Mg2IrAl3 (P63/mmc) was studied in WC, where its density of states within about 0.4 eV of the Fermi level equals 0.397 states/eV per atom.
FeS (P4/nmm) was studied in HSE06+D3(BJ), where its density of states within about 0.4 eV of the Fermi level equals 0.290 states/eV per atom.
Within HSE06 hybrid DFT, MnAu2 (I4/mmm) is found to have a density of states within about 0.4 eV of the Fermi level of 0.288 states/eV per atom, a spin polarisation near the Fermi level of -18.91 % and a largest spin moment on one atom of 4.438 μB. When it is measured, the ordered moment is 3.04 μB (tetragonal, for Mn, 290 K).
Within r2SCAN meta-GGA, B19 AuCd is found to have a density of states within about 0.4 eV of the Fermi level of 0.255 states/eV per atom and a highest zone-centre vibration of the computed cell of 146.5 cm⁻¹.
Within DFT (PBEsol), Zr4TaAl (Amm2) is found to have a density of states within about 0.4 eV of the Fermi level of 1.061 states/eV per atom, a shear modulus (Hill average) of 29.14 GPa, a Young's modulus (Hill average) of 80.65 GPa, a highest zone-centre vibration of the computed cell of 274.9 cm⁻¹, a Poisson's ratio (Hill average) of 0.384 and a longitudinal speed of sound in a polycrystal of 4.435 km/s.
Y6SnSiC2 (Fm-3m) was studied in HSE06 hybrid DFT, where its density of states within about 0.4 eV of the Fermi level equals 0.368 states/eV per atom.
Sc3SeS2 (Cmcm) was studied in r2SCAN meta-GGA, where its density of states within about 0.4 eV of the Fermi level equals 0.606 states/eV per atom, its highest zone-centre vibration of the computed cell equals 302.7 cm⁻¹ and its energy of mixing from ScS and ScSe in the P63/mmc structure equals 10.31 meV/atom.
Nb3Al3Si2C4 (P-3m1) was studied in mBEEF, where its density of states within about 0.4 eV of the Fermi level equals 0.302 states/eV per atom.
Ta2NbSi (Ama2) was studied in r2SCAN meta-GGA, where its density of states within about 0.4 eV of the Fermi level equals 0.917 states/eV per atom and its highest zone-centre vibration of the computed cell equals 267.4 cm⁻¹.
Within DFT (PBEsol), VReP2 (P-3m1) is found to have a density of states within about 0.4 eV of the Fermi level of 0.504 states/eV per atom and a highest zone-centre vibration of the computed cell of 458.3 cm⁻¹.
VFe2Ni9 (Immm) was studied in DFT (PBEsol), where its density of states within about 0.4 eV of the Fermi level equals 1.046 states/eV per atom, its spin polarisation near the Fermi level equals -28.28 %, its shear modulus (Hill average) equals 106.7 GPa, its Young's modulus (Hill average) equals 276.8 GPa, its highest zone-centre vibration of the computed cell equals 282.9 cm⁻¹ and its largest spin moment on one atom equals 2.765 μB.
Within r2SCAN meta-GGA, CuPb2As3 (Cc) (+3% biaxial strain in the (010) plane) is found to have a density of states within about 0.4 eV of the Fermi level of 0.257 states/eV per atom and a mean in-plane stress, positive in tension of 2.604 GPa.
Within r²SCAN+SOC, Hf5ZrO6 (P-6) is found to have a density of states within about 0.4 eV of the Fermi level of 0.043 states/eV per atom.
Hf2N (P42/mnm) was studied in MS0, where its density of states within about 0.4 eV of the Fermi level equals 0.410 states/eV per atom.
Within r2SCAN meta-GGA, W8NbMo (P-1) is found to have a density of states within about 0.4 eV of the Fermi level of 0.416 states/eV per atom, a highest zone-centre vibration of the computed cell of 275.6 cm⁻¹ and an energy of mixing from W4Mo and W4Nb in the I4/m structure of -1.517 meV/atom.
Y2Ni8SnGe (Immm) was studied in AM05, where its density of states within about 0.4 eV of the Fermi level equals 0.763 states/eV per atom.
YbRu2Si2 (I4/mmm) was studied in HSE06 hybrid DFT, where its density of states within about 0.4 eV of the Fermi level equals 0.448 states/eV per atom.
Within HSE06 hybrid DFT, Y6Al2CrN3 (C2/m) (remark: not the ground state) is found to have a density of states within about 0.4 eV of the Fermi level of 0.426 states/eV per atom, a spin polarisation near the Fermi level of 1.91 % and a largest spin moment on one atom of 4.592 μB.
AlB2-type ScZn2 was studied in PBEsol+U, where its density of states within about 0.4 eV of the Fermi level equals 0.687 states/eV per atom.
Y2Rh2PbSi (Imma) was studied in HSE06 hybrid DFT, where its density of states within about 0.4 eV of the Fermi level equals 0.426 states/eV per atom, its shear modulus (Hill average) equals 50.23 GPa, its Young's modulus (Hill average) equals 127.0 GPa, its highest zone-centre vibration of the computed cell equals 314.0 cm⁻¹, its energy of mixing from YRhSi and YRhPb in the P4/nmm structure equals 59.70 meV/atom and its Poisson's ratio (Hill average) equals 0.265.
Within HSE03, D019 Ti3In (P63/mmc) is found to have a density of states within about 0.4 eV of the Fermi level of 0.811 states/eV per atom.
MoP (P-6m2) was studied in PBEsol+SOC, where its density of states within about 0.4 eV of the Fermi level equals 0.416 states/eV per atom.
Sr3La3AlGa2Si3 (C2) was studied in AM05, where its density of states within about 0.4 eV of the Fermi level equals 0.651 states/eV per atom.
ordered Mg1.5Zn0.5Si (Pn-3m) was studied in BEEF-vdW, where its density of states within about 0.4 eV of the Fermi level equals 0.165 states/eV per atom, its shear modulus (Hill average) equals 37.82 GPa, its Young's modulus (Hill average) equals 92.73 GPa, its highest zone-centre vibration of the computed cell equals 335.2 cm⁻¹, its energy of mixing from Mg2Si and Zn2Si in the Fm-3m structure equals 7.514 meV/atom and its Poisson's ratio (Hill average) equals 0.226.
SnGe5 (Cm) was studied in r²SCAN+rVV10+SOC, where its density of states within about 0.4 eV of the Fermi level equals 0.053 states/eV per atom.
CoPdPt2Ni4Ge2Si2 (I4mm) was studied in DFT-LDA, where its density of states within about 0.4 eV of the Fermi level equals 0.392 states/eV per atom and its energy of mixing from PdPtNi2GeSi and CoPtNi2GeSi in the P4mm structure equals -1.843 meV/atom.
ordered HfS1.25Te0.75 (Pm) ([100] axis strained by +1.6%, remaining dimensions unchanged) was studied in SCAN, where its density of states within about 0.4 eV of the Fermi level equals 0.130 states/eV per atom.
Within r2SCAN meta-GGA, A15 Nb3Si (Pm-3n) is found to have a density of states within about 0.4 eV of the Fermi level of 1.044 states/eV per atom.
Within optB86b-vdW, MgRuO4 (P2/c) is found to have a density of states within about 0.4 eV of the Fermi level of 0.636 states/eV per atom.
Ga4Al3N5As2 (Cm) was studied in mTASK, where its density of states within about 0.4 eV of the Fermi level equals 0.047 states/eV per atom.
HfZr5Ga3N3 (Cm) was studied in GAM, where its density of states within about 0.4 eV of the Fermi level equals 0.377 states/eV per atom and its energy of mixing from Hf2GaN and Zr2GaN in the R3m structure equals 0.220 meV/atom.
Within DFT (PBEsol), Mg3LaAl8 (P3m1) is found to have a density of states within about 0.4 eV of the Fermi level of 0.418 states/eV per atom, a shear modulus (Hill average) of 33.89 GPa, a Young's modulus (Hill average) of 86.70 GPa, an elastic constant C11 of 107.0 GPa, an elastic constant C12 of 42.11 GPa and an elastic constant C13 of 42.03 GPa.